First-principles data

Formula & Space group & Method & Formation energy [eV/atom] \\
\hline
Lu(OH)2Br & Pnma & r2SCAN+rVV10 & -2.18 \\